Formula  System  Functional  Remark  Result
initially bare amorphous HfO2 surface after substitution of 2 F for each of 5.0 O atoms per nm²  cell area 1.20 nm²  r2SCAN+rVV10  a rebuilt layer, which a real surface needn't reach; one patch of a glass that a learned potential made  mean net atomic charge (Bader) before modification, surface Hf that gains 2 added F neighbors 2.67 e; mean Bader charge of surface Hf bonded to 2 added F, after modification 2.77 e; average backbond length to O before the modification for surface Hf bound to 2 of the added F (intact backbonds only) 2.162 Å; ⟨d(Hf–O)⟩ of the intact back bonds after modification for surface Hf bonded to 2 of the added F atoms 2.144 Å
Ge(100)-(2×1):H with one H per dimer atom  reaction Ge-H* + SiH3Cl → Ge-Cl* + SiH4, supercell area of 1.28 nm²  rev-vdW-DF2//r2SCAN+rVV10  r2SCAN+rVV10 missed its lab check on barriers; a lower path may exist  activation barrier relative to the adsorbed state 1.41 eV; apparent activation energy relative to the separated reactants 1.16 eV
isolated slab with 6 metal-atom layers built from bulk ferroelectric Pca21 HfO2 in the (001) orientation  polar axis c, 1×2 cell, with 2 × (OH⁻ added on the positive face and H⁺ added on the negative face), doped with 1 Al for Hf and 1 interstitial H per 52 Å² cell, dopants in the outermost cation layer at the polarization's positive face  r2SCAN on r2SCAN+rVV10 geometries  not checked against measurements; sensitive to the arrangement of H  doping-induced change in the vacuum level difference (positive polar surface minus negative polar surface) -0.30 eV
heavily Te-doped 4H-SiC (P6_3mc) with 2.78% substitution on the Si sublattice (1.3×10²¹ cm⁻³)  neutral dopant in a periodic supercell, quasi-cubic site with 4 C neighbors, undoped r2SCAN lattice parameters, Cs site symmetry, without SOC  LAK on r2SCAN geometries  not checked against measurements; another form is close in energy, and other methods may prefer it  calculated mean energy of the in-gap dopant band (VBM = 0) 2.09 eV; calculated lower edge of the in-gap impurity band relative to the VBM 1.92 eV; calculated E_top − E_VBM for the impurity band in the gap 2.30 eV; in-gap impurity band (IB) occupancy 100 %; in-gap IB weight on Te 33 %; contribution from the neighbours of Te to the impurity band in the band gap 33 %